DFT results

compound, space group, system, functional, remark, result
ZnHfN2, P3m1, at 15 GPa, PBEsol+SOC, -, computed bandgap 2.2 eV
MnGa2S4, I-4, +3% biaxial strain in the (001) plane, HSE06 hybrid DFT, -, magnetic moment 0.7 μB/atom
PoGa2S4, "I4/m, #87", "ε_biax = +3.6% in the (001) plane, all other strains zero", vdW-DF-cx, -, E(ε) − E(0) 7.571 meV/atom; average in-plane stress (σxx + σyy)/2 (tensile > 0) 1.463 GPa
Fe2CaBa3Se9, "P3m1, #156", -, HISS, not the ground state, V/N 28 Å3/atom